Simulation summary

Crystal, Symmetry, Case, Method, Result
TiTaN2, #166, -, revTPSS, ρ 10.62 g/cm^3; N(E_F) 0.41 per eV per atom
K5Bi6Te12, R-3m, (0001) surface, r2SCAN+rVV10, specific surface energy 0.2 J/m2
In2WO6, #150, -, HSE, V/N 12 Å³/atom
Bi12RuO20, R3, "neutral Bi vacancy, Bi-rich", r²SCAN, defect formation enthalpy ΔH_f 1.5 eV
Ca8In2O11, #2, -, r²SCAN, V/N 14 Å³/atom
K8Zn4Ge4O15(O2), P21, -, r²SCAN, computed band-gap energy 3.4 eV
AgCuMgSiTe3Se, #7, -, r2SCAN+rVV10, V/N 27 Å³/atom
TlTa6Se8, #174, -, r²SCAN, net magnetic moment μ 0.0 Bohr magnetons per atom